Simulation summary

the reaction SiCl3I* → SiCl2I* + Cl* on Si-terminated NiSi2(111) by RPBE//rev-vdW-DF2 (remark: the reactant is unbound in this method, so this means little) => forward activation barrier from the adsorbed reactant 1.05 eV
splitting of CCCCO* into co-products CCC* and CO* on the (10-11) face of ruthenium by harmonic transition-state theory on rev-vdW-DF2 (remark: this method missed its lab check on barriers) => log₁₀ of the forward rate constant k<sub>f</sub> (s⁻¹) at 200 °C 9.2, log₁₀ of the forward rate constant k<sub>f</sub> (s⁻¹) at 300 °C 10.0, log₁₀ of the forward rate constant k<sub>f</sub> (s⁻¹) at 400 °C 10.5, lg(k<sub>rev</sub>/s⁻¹) at 300 °C, site-normalised, unit coverages 1.9